DFT results

## AuCu$_{3}$/α-Ga$_{2}$O$_{3}$ (0001)
r2SCAN results
specific interface energy γ$_{i}$: 1.41 J m-2

## Cu$_{2}$Sb/SiGe (001)
r2SCAN results
specific interface energy γ$_{i}$: 0.64 J m-2

## ScRh3 on Ga2AsP(001)
r2SCAN results
specific interface energy γ$_{i}$: -0.26 J m-2

## Ta2Si on ZnO(000-1)
r2SCAN results
specific interface energy γ$_{i}$: -0.90 J m-2